First-principles data

HSE06 on r2SCAN geometries run on InGaZnO4 with an amorphous structure, In atom (with a share of the trapped electrons; neighbours O at 2.16, 2.17, 2.22, 2.26 and 2.30 Å; nearest metal In at 3.03 Å; 1.9 Å from the defect) at an O vacancy with one H 2.4 Å away (charge -1; as H on metal; the missing O was bonded to 3 In and 1 Ga; the metals nearest to the vacant site are Ga at 1.4 Å, In at 1.9 Å, In at 2.1 Å, In at 2.5 Å and Ga at 3.4 Å) (remark: such values missed their lab check, which had only other elements; a learned potential made the glass; it may ionize in a larger cell; metals trap two of the electrons, and in HSE06 such forms are almost never as stable as charge +1; the sign means little, as η is near 1) finished: quadrupole coupling constant C_Q of ¹¹⁵In = 83 MHz, ηQ = 0.99
HSE06 on r2SCAN geometries run on amorphous In-Ga-O with In:Ga = 2:1, In atom (bonded to 6 O; 3.89 Å from the defect) at an O vacancy with one H 4.3 Å away (charge -1; as H on metal; the missing O was bonded to 2 In and 1 Ga; the metals nearest to the vacant site are In at 1.8 Å, In at 2.0 Å, In at 2.2 Å, In at 2.3 Å and In at 3.8 Å) (remark: such values missed their lab check, which had only other elements; a learned potential made the glass; it may ionize in a larger cell; metals trap two of the electrons, and in HSE06 such forms are almost never as stable as charge +1) finished: quadrupole coupling constant C_Q of ¹¹⁵In = -187 MHz